Calculated properties

## α-cristobalite SiO2(101) with 4.9 single silanols per nm², reaction O-Hf(NEtMe)3* + H2 → O-HfH(NEtMe)2* + HNEtMe (co-reactant's ligand exchange; following O-H* + Hf(NEtMe)4 → O-Hf(NEtMe)3* + HNEtMe; the grafted Hf is bonded to one O and one OH of the surface), 1.63 nm² cell
r²SCAN+rVV10 results
remark: not checked against measurements
adsorption energy before reaction (negative if bound): -0.08 eV
reaction energy from separated reactants to separated products: 1.11 eV
energy of the separated products relative to the separated reactants, at the best site found: 0.96 eV
reaction energy ΔE, separated reactants → adsorbed products (before desorption): 0.45 eV
desorption energy of the gaseous product: 0.66 eV

## Si(100)-(2×1), with one I on each dimer atom, etch step (*Si)2(*SiI)SiI + HI(g) → (*Si)(*SiI)SiI2 + *SiH (HI breaking the Si-Si back bond), 1.18 nm² cell
HSE06-D3(BJ)//r²SCAN+rVV10 with a ωB97M-V cluster correction results
remark: not checked against measurements; includes the strain of a crowded layer
reactant adsorption energy (negative if bound): -0.24 eV
E_rxn (product minus isolated reactants): 1.08 eV

## Si(001)-(2×1):H surface, apart from the reacting sites, reaction SiH3CH3(g) → SiH3* + CH3* (dissociative adsorption) at the two atoms of one dimer (bare Ge and bare Ge), lateral cell area of 2.36 nm²
rev-vdW-DF2//r²SCAN+rVV10 results
remark: not checked against measurements
adsorption energy before reaction (negative if bound): -0.45 eV
energy change on going from the separated reactants to the product: -1.45 eV